DFT results

B2Al5P7 [R3m] was studied in r2SCAN meta-GGA, where its cell volume per atom equals 18.0 Å³ per atom.

Within HSE06 hybrid DFT, ordered AlP0.6As0.4 [C2, No. 5] is found to have a cell volume per atom of 21.4 Å³ per atom.

Within vdW-DF, Sn2CrTe6 [C2/m] (remark: doubtful: it includes the strain energy of another functional's geometry) is found to have a ΔEf of -0.10 eV/atom.

Within EAM (force field), CoNi3Pd3 [R3m, No. 160] is found to have a Voigt–Reuss–Hill shear modulus of 52.29 GPa, a Hill Young's modulus EH of 141.2 GPa, a single-crystal elastic constant C11 of 245.0 GPa, a single-crystal elastic constant C12 of 122.4 GPa, a single-crystal elastic constant C13 of 104.0 GPa and a single-crystal elastic constant C33 of 259.1 GPa.

ordered CdSe0.5Te0.5 [P4/nmm, No. 129] was studied in HSE06 hybrid DFT (remark: doubtful: it includes the strain energy of another functional's geometry), where its ΔEf equals -0.46 eV/atom.

F2Xe [I4/mmm, No. 139] (-0.75% uniaxial strain along [001]) was studied in mBEEF, where its conduction-band effective mass equals 1.57 m₀.

Within WC, Mn3O4Sr [Cmmm, No. 65] is found to have a net spin moment of 1.40 μB/atom.

Within r2SCAN+D3(BJ), C2H2Cl4 [P21/c, No. 14] is found to have a unit-cell parameter a of 8.831 Å, a b lattice parameter of 10.49 Å, a c-axis length of 12.30 Å, a density of 1.958 g/cm³, a mean NN distance of 1.432 Å and a ∠(a, c) of the conventional cell of 90.44 deg.